First-principles data

* Al/Ir-terminated IrAl(110) with one Ir atom 0.3 Å below the surface replaced by Ag: RPBE on rescaled rev-vdW-DF2 geometries (remark: the same calculation in rev-vdW-DF2 missed its lab check on pure metals) ΔE_sub (Ag from Ag(s), Ir to Ir(s)) 0.75 eV, solute segregation energy (zero at the corresponding site 4.4 Å deep, negative where this site is more stable) -1.49 eV
* Ti adatom defect in free-standing monolayer WS2 (2H phase): hybrid DFT (HSE06) (remark: the same atoms are lower as another defect; such sites, shapes and spins missed their lab check) total magnetic moment (spin only) in charge state -1 5 μB, shortest Ti–S interatomic distance at charge -1 2.35 Å, Δz of Ti above the outermost atomic plane (q = -1) 1.46 Å, Bader charge of the Ti atom in charge state -1 0.98 e
* interfacial F at coincident Cu(111)/Ru(0001), Γ = 1/0.72 atoms/nm², 13:12 interface supercell, twisted by 16.1°, Ru lattice strained -2.7% and -2.7%: DFT (r2SCAN) (remark: this method missed its lab check; an idealized interface, with no sites tried inside the Ru; the conductor would break within itself first) ΔW_sep per solute atom (Rice-Wang), solute on the Ru fracture surface, negative for embrittlement -1.83 eV, solute-induced change in work of separation, with the solute on the Ru side after fracture -0.41 J/m²
* quartz-type germanium(IV) oxide, O-site N (N_O), charge 0, spin 1/2, about C1 symmetry, nucleus: N with 2 Ge at 1.82 to 1.83 Å, part of the defect and with the most spin: hybrid DFT (HSE06) nitrogen-14 hyperfine interaction tensor eigenvalue closest to zero -15.5 MHz, ¹⁴N HFC principal value Aii (second largest in magnitude) -15.6 MHz, principal ¹⁴N hyperfine coupling constant of largest magnitude 109 MHz, core-polarization correction to the ¹⁴N Fermi-contact hyperfine coupling -41.8 MHz